First-principles data

monoclinic KAuCl4 [No. 15] by SCAN -> mh* (harmonic average over directions) 2.383 mₑ
LuAgMo2O8 [P-3m1], at 10 GPa by hybrid DFT (HSE06) (remark: doubtful) -> mh* (harmonic average over directions) 5.060 mₑ